Calculations on the ligand transfer F* + AlCl(CH3)2 → CH3* + AlFCl(CH3), which hands CH3 to a top Al atom (originally bonded to 2 O and 2 F; already with 1 CH3 in place of as many F) on fluorine-passivated α-Al2O3(0001) with 10.2 fluorine atoms per nm² (1.37 nm² cell) with r²SCAN+rVV10 (remark: the saddle may be that of another motion; the starting surface has a lower form) yield a ZPE correction to the activation energy from the adsorbed state of 0.02 eV and a ZPE(TS) − ZPE(separated reactants) of 0.07 eV.
With r²SCAN+rVV10, we obtain for the reaction GeCl4(g) → GeCl3* + Cl* (dissociative adsorption) at the two atoms of one dimer (bare Ge and bare Ge) on otherwise Cl-covered Ge(001)-2×1 (2.56 nm² cell) a ZPE correction to the activation barrier, relative to the adsorbed state of -0.01 eV, a zero-point correction to ETS, with the separated reactants as the zero of energy of 0.01 eV, a ZPE contribution to the adsorption energy of the precursor state before reaction of 0.02 eV and a zero-point correction to ΔE_rxn, from the separated reactants to the product of 0.03 eV.
With r²SCAN+rVV10, we obtain for the ligand transfer O* + SOF2 → O-SOF* + F*, which hands F to a top Zn atom (originally bonded to 3 O) on bare wurtzite ZnO(10-10) (1.34 nm² cell) a ZPE correction to the activation energy from the adsorbed state of -0.02 eV, a ZPE(TS) − ZPE(separated reactants) of 0.01 eV, a zero-point energy contribution to the adsorption energy prior to reaction of 0.03 eV and a change in zero-point energy from the separated reactants to the product of 0.02 eV.
With r²SCAN+rVV10, we obtain for the reaction C2H5* + H* → C2H6(g) (recombinative desorption) at two bonded surface atoms (Al-C2H5 and N-H) on otherwise clean AlN(11-20) surface (1.07 nm² cell) a ZPE correction to the activation barrier of -0.10 eV and a ΔZPE of the reaction to the separated products of 0.00 eV.
With r²SCAN+rVV10, we obtain for the reaction H2(g) + Cl* → H* + HCl(g) (exchange with a surface group; the molecule's H atom bonds to the surface group's Cl atom, and the rest of the molecule stays on the surface) at a surface Ga atom on otherwise clean GaAs(001)-c(4×4)α (a neighbouring As bears H, the dimer is the middle one of its block, 1.28 nm² cell) a ZPE correction to the activation barrier, relative to the adsorbed state of -0.02 eV, a zero-point correction to ETS, with the separated reactants as the zero of energy of 0.05 eV, a ZPE contribution to the adsorption energy of the precursor state before reaction of 0.07 eV and a zero-point vibrational energy (ZPVE) correction to the reaction energy between separated reactants and separated products of 0.06 eV.
With r²SCAN+rVV10, we obtain for the etch step (*O)3Si(OCH3) + HF(g) + H2O(g) → (*O)3SiF + CH3OH(g) + H2O(g) (HF replacing OCH3, with H2O as the proton's relay) on low-cristobalite SiO2(101) with 4.9 OCH3 per square nanometre (1.63 nm² cell) a zero-point energy correction to the barrier relative to the adsorbed reactant of -0.03 eV, a ZPE correction to ETS (referenced to the separated reactants) of 0.17 eV, a ΔZPE for co-adsorption of both molecules prior to reaction of 0.19 eV and a zero-point contribution to ΔE_rxn from separated reactants to separated products of 0.05 eV.
Calculations on the etch step (*Si)2(*SiBr)SiBr + F(g) → (*Si)2SiBrF + *SiBr• (F• breaking the Si-Si dimer bond) on Si(100)-(2×1), with one Br on each dimer atom (1.18 nm² cell) with r²SCAN+rVV10 (remark: its electronic state is in doubt; other bonds change too; the etchant has already bound at the start; the path was followed in a higher electronic state; the saddle may be that of another motion) yield a ZPE correction to the activation energy (from the start of the reaction path) of -0.04 eV.
With r²SCAN+rVV10, we obtain for the reaction Si-H* + Sn(NMe2)4 → Si-Sn(NMe2)3* + HNMe2 (ligand exchange on a hydrogen-ended surface) on (2×1)-reconstructed Si0.5Ge0.5(100) surface with each dimer atom capped by a single hydrogen atom (1.22 nm² cell) (remark: one random arrangement of the alloy; the saddle may be that of another motion) a ZPE correction to the activation barrier, relative to the adsorbed state of 0.12 eV and a zero-point correction to ETS, with the separated reactants as the zero of energy of 0.13 eV.